Within DFT (PBEsol), a neutral Y vacancy defect in MgYAu2 in P4/mmm, no. 123 (cell size N_atoms = 32) is found to have a mean density of states in a window of roughly ±0.4 eV centred on E_F of 0.486 states/eV per atom.
Within DFT (r2SCAN), O replacing N (site 2 of 3) in Nb2Mo2CN3 in P2/m, no. 10 (1 of 12 replaced) is found to have a mean density of states in a window of roughly ±0.4 eV centred on E_F of 0.306 states/eV per atom.
Within DFT (PBEsol), a neutral H interstitial in Sc2IrCo in P4/mmm, no. 123 (cell size N_atoms = 32) is found to have a mean density of states in a window of roughly ±0.4 eV centred on E_F of 0.408 states/eV per atom, a spin polarization around the Fermi energy of 14.64 %, a total magnetic moment per cell of 2.349 μB and a largest local magnetic moment (spin contribution) of 0.485 μB.
Within r2SCAN+SOC, a neutral La vacancy defect in MgLa2Sn9 in P4/mmm, no. 123 (cell size N_atoms = 24) is found to have a mean density of states in a window of roughly ±0.4 eV centred on E_F of 0.476 states/eV per atom.
Within DFT (r2SCAN), Sr2Pd4GeAs3 in C222 is found to have a mean density of states in a window of roughly ±0.4 eV centred on E_F of 0.493 states/eV per atom.
Sc7Ga3N2 in Cmmm was studied in r2SCAN+SOC, where its mean density of states in a window of roughly ±0.4 eV centred on E_F equals 0.438 states/eV per atom.
Within r2SCAN+D3(BJ)-ATM, a neutral Sc-on-Cu antisite defect in ScCu4P2 in P4_2/mnm, no. 136 (cell size N_atoms = 28) is found to have a mean density of states in a window of roughly ±0.4 eV centred on E_F of 0.263 states/eV per atom.
Pb replacing In (site 2 of 2) in Ni6In2SnSb in P2, no. 3 (1 of 6 replaced) was studied in r2SCAN+rVV10+SOC, where its mean density of states in a window of roughly ±0.4 eV centred on E_F equals 0.578 states/eV per atom.
Within DFT (r2SCAN), a neutral Pb-on-Zr antisite defect (17-fold site) in Zr5Pb3O in P6_3/mcm, no. 193 (cell size N_atoms = 36) is found to have a mean density of states in a window of roughly ±0.4 eV centred on E_F of 0.483 states/eV per atom.
Within HSEsol, Pd13Sn2 in P-1, no. 2 is found to have a mean density of states in a window of roughly ±0.4 eV centred on E_F of 0.641 states/eV per atom.
Within DFT (PBEsol), Br replacing S (site 1 of 2) in Sn4AsSeS2 in P2/m, no. 10 (1 of 8 replaced) is found to have a mean density of states in a window of roughly ±0.4 eV centred on E_F of 0.337 states/eV per atom.
Within DFT (PBEsol), Sc substituting for V in Y2V2O7 in Fd-3m (1 in 8) is found to have a mean density of states in a window of roughly ±0.4 eV centred on E_F of 0.377 states/eV per atom, a spin polarization around the Fermi energy of 94.56 %, a total magnetic moment per cell of 6 μB and a largest local magnetic moment (spin contribution) of 0.892 μB.